glassy Ge0.05As0.13Te0.82; r²SCAN+rVV10 (remark: a learned potential made the glass); gravimetric density: 5.586 g/cm^3; Young's modulus (Y): 19.6 GPa; mean coordination: 2.41; avg. bond length: 2.762 Å; per-atom formation energy: 0.115 eV atom⁻¹
glassy Ge0.5Si0.14Se0.36; r²SCAN+rVV10 (remark: a learned potential made the glass); gravimetric density: 4.521 g/cm^3; Young's modulus (Y): 46.9 GPa; mean coordination: 3.29; avg. bond length: 2.437 Å; per-atom formation energy: -0.0548 eV atom⁻¹